Computed values

Compound, System, Theory, Remark, Result
vacuum-separated ZrO2 (101) slab containing 8 cation planes and constructed from the non-centrosymmetric orthorhombic structure (space group Pca2_1), "polar axis c, at +1.5% biaxial strain, bare", HSE06 on r²SCAN+rVV10 geometries, this method missed its lab check; it may have no barrier to the lower form; only metastable; the k-mesh can miss a band edge, "IP (bulk VBM, P⁺ surface) 6.50 eV; depth of the bulk valence band maximum below the vacuum level of the negative polar face 7.86 eV"
vacuum-separated HfO2 (111) slab containing 8 cation planes and constructed from the non-centrosymmetric orthorhombic structure (space group Pca2_1), "polar axis c, with 1 × (F⁻ added on the positive face and O replaced by F on the negative face) per 45 Å² cell", one-shot HSE06 on r²SCAN+rVV10 orbitals and geometries, this method missed its lab check; the k-mesh can miss a band edge, "IP (bulk VBM, P⁺ surface) 8.79 eV; depth of the bulk valence band maximum below the vacuum level of the negative polar face 7.94 eV"
unsupported (111) nanosheet comprising 5 cationic layers of m-Hf0.5Zr0.5O2 (P21/c), "Hf and Zr in alternate planes, with 3 NH3 taken up on each face per 49 Å² cell", one-shot HSE06 on r²SCAN+rVV10 orbitals and geometries, this method missed its lab check; sensitive to the arrangement of H; the k-mesh can miss a band edge, ionization energy from the bulk VBM at the surface with the higher vacuum level 5.82 eV; bulk-based ionization potential (IP) of the surface with lower E_vac 5.23 eV